Simulation summary

## LiMg$_{2}$Ga intermetallic (Fm$\bar{3}$m)
PBE results
density: 2.79 g/cm³
cohesive energy: 1.99 eV/atom
states at Fermi level: 0.28 per eV per atom

## LiZn2AlS4 (P-42m)
r²SCAN results
density: 3.13 g/cm³
cohesive energy: 3.70 eV/atom

## SbAsTe (Pc)
r²SCAN+D4 results
density: 5.92 g/cm³
energy above competing phases: 109 meV/atom
states at Fermi level: 0.10 per eV per atom

## plumbous fluoride (P$\bar{6}$2c)
r²SCAN+rVV10 results
density: 8.68 g/cm³
energy above competing phases: 5 meV/atom
cohesive energy: 4.18 eV/atom
expt.: PbF2 (phase not stated): density = 8.2 g/cm³ (given as relative density), cohesive energy = 244.2 kcal/mol, or 3.53 eV per atom

## molybdenum sulfoselenide (P$\bar{3}$m1)
r²SCAN+D4 results
density: 5.83 g/cm³
energy above competing phases: 12 meV/atom

## ZrCoGa$_{5}$ intermetallic (P4/mmm)
r²SCAN results
density: 7.48 g/cm³
cohesive energy: 3.93 eV/atom
states at Fermi level: 0.316 per eV per atom

## potassium tantalum tungsten oxide (KTaWO$_{6}$) (R3), no spin
r²SCAN results
density: 5.49 g/cm³
cohesive energy: 6.37 eV/atom

## yttrium iron aluminum germanide (Y$_{2}$FeAl$_{4}$Ge$_{2}$) (I4/mmm)
r²SCAN results
density: 4.84 g/cm³
energy above competing phases: -21 meV/atom
cohesive energy: 4.48 eV/atom
states at Fermi level: 0.36 per eV per atom

## MgZr$_{2}$Be$_{2}$ intermetallic (P4/mbm)
PBE results
density: 4.43 g/cm³
energy above competing phases: 67 meV/atom
cohesive energy: 4.33 eV/atom
states at Fermi level: 0.78 per eV per atom

## sodium aluminum osmium oxide (Na$_{5}$Al$_{2}$OsO$_{8}$) (C2/m)
r²SCAN results
density: 4.90 g/cm³
cohesive energy: 4.81 eV/atom

## uranium tantalum carbide (UTa$_{4}$C$_{5}$) (P6$_{3}$/mmc)
r²SCAN results
density: 14.43 g/cm³
energy above competing phases: -9 meV/atom
cohesive energy: 8.20 eV/atom
states at Fermi level: 0.45 per eV per atom

## KRuO2(OH) (I41/amd)
r²SCAN results
density: 4.21 g/cm³
cohesive energy: 4.07 eV/atom

## caesium tetrafluoroargentate(III) (I4/mcm)
r²SCAN results
density: 4.24 g/cm³
cohesive energy: 3.08 eV/atom

## Sr$_{2}$Mn$_{5}$Sb$_{4}$F$_{2}$ (P$\bar{4}$m2)
r²SCAN results
density: 5.32 g/cm³
energy above competing phases: 28 meV/atom
cohesive energy: 3.75 eV/atom

## VWSi (Pnma)
r²SCAN results
density: 10.65 g/cm³
cohesive energy: 6.11 eV/atom
states at Fermi level: 0.58 per eV per atom

## silver ruthenium fluoride (AgRuF$_{6}$) (P4$_{2}$/mcm)
r²SCAN+rVV10 results
density: 5.00 g/cm³
energy above competing phases: -70 meV/atom
cohesive energy: 3.75 eV/atom

## iron iridium oxide (FeIrO$_{4}$) (I4$_{1}$md)
r²SCAN+U results
density: 8.17 g/cm³
states at Fermi level: 0.16 per eV per atom

## thallium copper hafnium selenide (TlCuHfSe$_{3}$) (Cmcm)
r²SCAN+rVV10 results
density: 8.15 g/cm³
energy above competing phases: -16 meV/atom
cohesive energy: 4.54 eV/atom

## yttrium cobalt boride (YCo$_{2}$B$_{2}$) (I4/mmm)
PBE results
density: 6.40 g/cm³
energy above competing phases: -61 meV/atom
cohesive energy: 5.92 eV/atom
states at Fermi level: 0.32 per eV per atom

## Ba$_{2}$La$_{2}$Rh$_{7}$ intermetallic (P$\bar{3}$m1)
r²SCAN results
density: 8.69 g/cm³
cohesive energy: 4.96 eV/atom
states at Fermi level: 0.83 per eV per atom

## La$_{2}$ScRh$_{3}$ intermetallic (R$\bar{3}$m)
PBE results
density: 8.41 g/cm³
energy above competing phases: 86 meV/atom
cohesive energy: 5.69 eV/atom
states at Fermi level: 0.50 per eV per atom

## ThNi$_{3}$Pt$_{2}$ intermetallic (P6/mmm)
r²SCAN results
density: 14.17 g/cm³
energy above competing phases: 11 meV/atom
cohesive energy: 5.88 eV/atom
states at Fermi level: 0.78 per eV per atom

## manganese iron rhodium boride (Mn$_{2}$Fe$_{2}$Rh$_{4}$B) (P4/mmm)
r²SCAN results
density: 9.03 g/cm³
cohesive energy: 5.05 eV/atom
states at Fermi level: 0.39 per eV per atom

## Li$_{5}$BC$_{2}$ (R$\bar{3}$m)
r²SCAN results
density: 1.61 g/cm³
energy above competing phases: 135 meV/atom
cohesive energy: 3.73 eV/atom